r2SCAN+rVV10 gives a substrate-free Hf0.5Zr0.5O2 film with a thickness of 4 cation layers, cut parallel to the (010) plane of the polar Pca21 crystal (polar c axis, layer-by-layer Hf/Zr ordering, no adsorbates) (remark: not checked against measurements; it may have no barrier to the lower form; only metastable) a specific surface energy (mean of both faces) of 2.18 J/m^2, an E − E(bulk monoclinic P21/c) of 943.2 meV per cation, a ΔE above the lowest-energy configuration found for the same film of 140 meV per cation and an absolute difference in E_vac between the top and bottom surfaces of 0.00 eV.
r2SCAN+rVV10 gives an antipolar Pbca ZrO2 (211) slab in vacuum (5 cation layers) (indexed using lattice parameters 10.1, 5.3 and 5.1 Å, applied biaxial strain of +3%, nothing adsorbed) (remark: not checked against measurements; it may have no barrier to the lower form; only metastable) a specific surface energy (mean of both faces, relative to the equally strained crystal) of 1.53 J/m^2, a formation energy from unstrained monoclinic (P21/c) bulk of 551.3 meV per cation, a ΔE above the lowest-energy configuration found for the same film of 29 meV per cation and an absolute difference in E_vac between the top and bottom surfaces of 0.00 eV.